DFT results

vdW-DF2 predicts that argon (#223) (P = 1.5 GPa) (remark: doubtful: the pseudopotential, basis or grid may have caused an error) has a lowest q = 0 optical phonon frequency ν_opt (minus sign if imaginary) of -62.05 cm^-1.
PBEsol+SOC gives the Mn-Os-Al compound MnOsAl (#129) ([100] axis strained by +2%, remaining dimensions unchanged) an electronic DOS in a window of about ±0.2 eV centered on the Fermi energy of 0.917 states/eV per atom.
r2SCAN+rVV10 predicts that the manganese silver fluoride MnAgF6 (#148) (remark: doubtful: it includes the strain energy of another functional's geometry) has a heat of formation of -2.2 eV atom⁻¹.
PET-MAD-S 1.6 (machine-learned potential) gives MgAl2GeN4 (#121) a V/N of 11 Å³/atom.
DFT (LDA) gives MnP-type platinum monogermanide (+0.75% (100) biaxial strain) an electronic DOS in a window of about ±0.2 eV centered on the Fermi energy of 0.273 states/eV per atom.
r2SCAN+D3(BJ) predicts that AgBrCl (#11) (+2% axial strain in the [010] direction) has a lowest q = 0 optical phonon frequency ν_opt (minus sign if imaginary) of 29.24 cm^-1.
DFT-PBEsol gives the La-Ni-Ga compound La2NiGa (#123) a bulk modulus B0 of 64 GPa.
rSCAN predicts that the titanium cobalt boride TiCo3B (#221) (in the ZrCo3B lattice) has an electronic DOS in a window of about ±0.2 eV centered on the Fermi energy of 0.595 states/eV per atom, a spin polarization near EF of 26.19 % and a maximum local spin moment of 1.270 μB.
LDA (VWN) predicts that VTa2N3 (R32) has an electronic DOS in a window of about ±0.2 eV centered on the Fermi energy of 0.067 states/eV per atom.
r2SCAN+SOC predicts that the V-Ir compound VIr (#221) has a magnetization M of 0.9 μB/atom.
TM predicts that InGa5P5As (#156) (remark: doubtful: it includes the strain energy of another functional's geometry) has a heat of formation of -0.3 eV atom⁻¹.
PBEsol+D3(BJ) predicts that the Sn-Bi compound SnBi3 (#166) (remark: doubtful: it includes the strain energy of another functional's geometry) has a heat of formation of 0.0 eV atom⁻¹.